SnO2 (P42/mnm) doped on the Sn site at an atomic ratio As/(As+Sn) of 4.17% (1.1×10²¹ cm⁻³) (periodic array of neutral dopants, at the undoped r2SCAN lattice, no spin-orbit coupling) was studied in TASK on r2SCAN geometries (remark: not checked against measurements), where its E_F − E_CBM of the pure host at equal electron concentration with a homogeneous compensating background charge equals 1.215 eV.
Within LAK on r2SCAN geometries, c-Ge (Fd-3m) at a substitutional As doping level of 3.4×10²⁰ cm⁻³ (atomic fraction 0.781%) (periodic array of neutral dopants, at the undoped r2SCAN lattice, no spin-orbit coupling, conduction band edge taken at L) (remark: not checked against measurements; the sampled k-points may miss some valleys) is found to have an E_F − E_CBM of the pure host at equal electron concentration with a homogeneous compensating background charge of 0.271 eV.
F-substituted β-Ga2O3 (C2/m, F on O sites, F/(F+O) = 2.78 at.%, 1.6×10²¹ cm⁻³) (periodic array of neutral dopants, site beside 3 Ga (1 of them tetrahedral), at the undoped r2SCAN lattice, site symmetry m, no spin-orbit coupling) was studied in HSE06 on r2SCAN geometries (remark: not checked against measurements; another form is close in energy, and other methods may prefer it), where its E_F − E_CBM of the pure host at equal electron concentration with a homogeneous compensating background charge equals 1.434 eV.
Within r²SCAN, β-Ga2O3:Ge (C2/m, [Ge] = 6.3×10²⁰ cm⁻³, on 1.67% of Ga sites) (periodic array of neutral dopants, site beside 4 O, at the undoped r2SCAN lattice, site symmetry m, no spin-orbit coupling) (remark: not checked against measurements; another form is close in energy, and other methods may prefer it) is found to have an E_F − E_CBM of 0.832 eV.
InGaZnO4 (R3m) with Nb on 11.1% of the Ga sites (1.4×10²¹ cm⁻³) (crystal with Ga and Zn in separate layers, periodic array of neutral dopants, at the undoped r2SCAN lattice, site symmetry m, no spin-orbit coupling) was studied in TASK on r2SCAN geometries (remark: not checked against measurements; another form is close in energy, and other methods may prefer it), where its E_F − E_CBM of the pure host at equal electron concentration with a homogeneous compensating background charge equals 1.261 eV.
ZnO:Sb (P6₃mc) with [Sb] = 5.9×10²⁰ cm⁻³ (1.39% of Zn sites) (periodic array of neutral dopants, at the undoped r2SCAN lattice, site symmetry 3m, no spin-orbit coupling) was studied in TASK on r2SCAN geometries (remark: not checked against measurements; another form is close in energy, and other methods may prefer it), where its Fermi energy measured from the bottom of the conduction band for rigid filling of the undoped host bands with as many electrons equals 0.789 eV and its electronic density of states at E_F from the undoped band structure, rigidly filled with the same number of conduction electrons equals 1.4e+21 per eV per cm³.
3C-SiC (F-43m) with Bi on 0.926% of the Si sites (4.5×10²⁰ cm⁻³) (periodic array of neutral dopants, at the undoped r2SCAN lattice, no spin-orbit coupling) was studied in LAK on r2SCAN geometries (remark: not checked against measurements), where its Fermi energy measured from the bottom of the conduction band for rigid filling of the undoped host bands with as many electrons equals 0.295 eV and its electronic density of states at E_F from the undoped band structure, rigidly filled with the same number of conduction electrons equals 2.4e+21 per eV per cm³.
Within LAK on r2SCAN geometries, ZnO:Sc (P63mc, [Sc] = 1.2×10²¹ cm⁻³, 2.78% of Zn sites) (periodic array of neutral dopants, at the undoped r2SCAN lattice, no spin-orbit coupling) (remark: not checked against measurements) is found to have an E_F − E_CBM of the pure host at equal electron concentration with a homogeneous compensating background charge of 1.185 eV.